Calculated properties

With r2SCAN, we obtain for a tantalum disilicide/silicon(100) stack, with interfacial Ir an interface energy of 1.17 J/m².

With r2SCAN, we obtain for Rh2Si on CdTe(110) an interface energy of 1.10 J/m².

With r2SCAN, we obtain for a TiNi<sub>3</sub>/aluminum nitride (0001) stack an interface energy of 2.12 J/m².

Calculations on a lanthanum monosilicide/silicon(110) stack with r2SCAN yield an interface energy of 0.53 J/m².

With r2SCAN, we obtain for a Be<sub>5</sub>Au/4H-SiC(0001) stack an interface energy of 1.32 J/m².

Calculations on a CaBi<sub>2</sub>/zinc telluride (001) stack with r2SCAN yield an interface energy of -0.49 J/m².

Calculations on an yttrium/AlGaN<sub>2</sub>(10-10) stack with r2SCAN yield an interface energy of -1.88 J/m².

With r2SCAN, we obtain for Nb3Ge on O-terminated diamond(001) an interface energy of -4.00 J/m².

With r2SCAN, we obtain for Mo3Ga on Cd2SeTe(001) an interface energy of 1.55 J/m².

Calculations on a V<sub>2</sub>B<sub>3</sub>/SiGe(100) stack with r2SCAN yield an interface energy of 1.84 J/m².

Calculations on a Rh<sub>2</sub>Si/silicon(111) stack, with interfacial Al with r2SCAN yield an interface energy of -0.25 J/m².

Calculations on a calcium/aluminum antimonide (110) stack with r2SCAN yield an interface energy of -1.90 J/m².